Formula; Space group; System; Theory; Remark; Direction-averaged hole mass mh (harmonic mean) [m0]
Ba2SrHf3O9; Amm2, #38; on the lattice of Ba2SrTi3O9; PBE; doubtful; 1.105